Within r2SCAN molecular dynamics, the Al knock-on in aluminium nitride (#186) (wurtzite structure, bonded to 4 N, 192-atom cell at 0 K, kicked along [-0.52 1 -0.48 0.13], 41° from pointing at a bonded neighbour, on a line that passes 0.4 Å from the Al atom 3.1 Å ahead, one trajectory after a recoil of 61.6 eV) is found to have a potential energy relative to the perfect crystal at 3.22 fs of 5.00 eV, a potential energy relative to the perfect crystal at 4.86 fs of 9.63 eV, a potential energy relative to the perfect crystal at 7.16 fs of 13.53 eV, a potential energy relative to the perfect crystal at 10.94 fs of 23.35 eV, a potential energy relative to the perfect crystal at 16.42 fs of 27.19 eV and a potential energy relative to the perfect crystal at 24.14 fs of 28.01 eV.
The N knock-on in boron nitride (#216) (bonded to 4 B, 184-atom cell at 0 K, kicked along [0.17 -1 0.01], 48° from pointing at a bonded neighbour, on a line that passes 0.6 Å from the N atom 3.6 Å ahead, one trajectory after a recoil of 29.7 eV) was studied in r2SCAN molecular dynamics, where its potential energy relative to the perfect crystal at 26.17 fs equals 25.92 eV, its potential energy relative to the perfect crystal at 40.4 fs equals 24.76 eV, its potential energy relative to the perfect crystal at 58.54 fs equals 21.12 eV, its potential energy relative to the perfect crystal at 88.59 fs equals 21.21 eV and its potential energy relative to the perfect crystal at 130.35 fs equals 20.87 eV.
Within r2SCAN, the C knock-on in carborundum (#186) (4H polytype, on one of the polytype's inequivalent sites, bonded to 4 Si, 192-atom cell at 0 K, kicked about 3° off [0001], 68° from pointing at a bonded neighbour, on a line that passes 0.2 Å from the Si atom 3.1 Å ahead, one trajectory after a recoil of 97.2 eV) (remark: not checked against measurements) is found to have a maximum potential energy along the trajectory relative to the perfect crystal of 74.59 eV.
Within r2SCAN molecular dynamics, a recoiling F atom in AlF3 (α-AlF3 structure, bonded to 2 Al, 176-atom cell at 0 K, kicked along [-0.58 -0.37 0.94 1], 82° from pointing at a bonded neighbour, on a line that passes 0.9 Å from the F atom 2.8 Å ahead, one trajectory after a recoil of 18.8 eV) is found to have a potential energy relative to the perfect crystal at 340.91 fs of 8.46 eV.